formula	system	functional	remark	result
methyl-functionalized amorphous SiO2 (model of SiOCH) with 2.8 Si-CH3/nm² and 1.4 OH/nm²	reaction O-H* + Ru(EtCp)(NC4H4) → O-Ru(EtCp)* + pyrrole (Ru(EtCp)(NC4H4) = (ethylcyclopentadienyl)(pyrrolyl)ruthenium), 1.45 nm² of surface per supercell	r2SCAN+rVV10	one patch of a glass that a learned potential made; the slab may have a lower form	H–N separation at the saddle point for the bond that forms 1.06 Å; Ru–O separation at the saddle point for the bond that forms 2.59 Å; dTS(O–H) of the bond cleaved in the reaction 1.63 Å; dTS(Ru–N) of the bond cleaved in the reaction 2.57 Å; Ru-C interatomic distance at the TS geometry (min. of 4 bonds broken in the reaction) 2.20 Å; longest ruthenium–carbon distance in the transition state among the 4 such bonds broken in the reaction 2.40 Å
bare TiN(100)	reaction Hf(NMe2)4 → C8H23HfN4* + H* (by C-H scission, with the H going to the surface's N; Hf(NMe2)4 = tetrakis(dimethylamido)hafnium), 1.16 nm² cell	r2SCAN+rVV10	crowded by its periodic images	H–N separation at the saddle point for the bond that forms 1.18 Å; dTS(C–H) of the bond cleaved in the reaction 1.47 Å; lower limit of the transition-state imaginary frequency 731 cm^-1
β-Si3N4(0001) with 6.0 NH2 and 6.0 NH per nm²	reaction N-SiH2(NHtBu)* + NH3 → N-SiH2(NH2)* + tBuNH2 (co-reactant's ligand exchange; following N-H* + SiH2(NHtBu)2 → N-SiH2(NHtBu)* + tBuNH2; the grafted Si is bonded to one NH of the surface), 1.50 nm² cell	r2SCAN+rVV10	-	TS distance between the H and N atoms that become bonded 1.24 Å; TS distance between the Si and N atoms that become bonded 2.02 Å; TS bond length of the N–H bond that is cleaved 1.36 Å; TS bond length of the Si–N bond that is cleaved 1.91 Å; lower bound on the TS imaginary frequency 1226 cm^-1
a-Al2O3 with a surface OH coverage of 7.2 per nm²	reaction C6H6N* + H2 → aniline + H* at a full inhibitor layer of aniline (bound by aniline + OH* → C6H6N* + H2O; 4.5 per nm²), 1.11 nm² of surface per supercell	r2SCAN+rVV10	one patch of a glass that a learned potential made; the slab has a lower form	H–N separation at the saddle point for the bond that forms 1.59 Å; H–Al separation at the saddle point for the bond that forms 1.84 Å; transition-state distance of the cleaved H-H bond 0.84 Å; N-Al interatomic distance at the TS geometry (shorter of two bonds broken in the reaction) 1.95 Å; nitrogen–aluminum distance in the transition state for the longer of the two such bonds broken in the reaction 2.92 Å; lower limit of the transition-state imaginary frequency 399 cm^-1
hydroxylated monoclinic-phase HfO2 (-111), OH site density 2.3 per nm² terminal plus 2.3 per nm² bridging	reaction O-Hf(NEtMe)3* → O-Hf(NEtMe)(NMeCHMe)* + HNEtMe (hydrogen transfer between ligands; following O-H* + Hf(NEtMe)4 → O-Hf(NEtMe)3* + HNEtMe; the grafted Hf is bonded to two O of the surface), slab model with a 1.31 nm² lateral cell	r2SCAN+rVV10	-	TS distance between the H and N atoms that become bonded 1.34 Å; TS distance between the Hf and C atoms that become bonded 2.36 Å; TS bond length of the C–H bond that is cleaved 1.51 Å; TS bond length of the Hf–N bond that is cleaved 2.28 Å; lower bound on the TS imaginary frequency 1328 cm^-1
otherwise clean AlN(11-20)	reaction NH2* → NH* + H* (decomposition of an adsorbed fragment; the group's H moves to a surface N atom that is three or more bonds from its site, and its N atom bonds to a surface Al atom that is two bonds from its site) at two bonded surface atoms (Al-NH2 and N-H), simulation box cross-sectional area: 1.07 nm2	r2SCAN+rVV10	-	saddle-point distance R(H···N) of the bond formed in the reaction 1.15 Å; saddle-point distance R(N···Al) of the bond formed in the reaction 2.10 Å; TS bond length of the scissile N-H bond 1.49 Å; TS imaginary frequency (lower bound) 717 cm^-1